{"formula": "VPd3", "sg": "Pm-3m", "case": "+2.4% biaxial strain in the (111) plane", "xc": "SevenNet-0 (machine-learned potential)", "remark": "not the ground state; without LO-TO splitting", "highest phonon wavenumber at q = 0 (without LO–TO splitting) [cm⁻¹]": 178}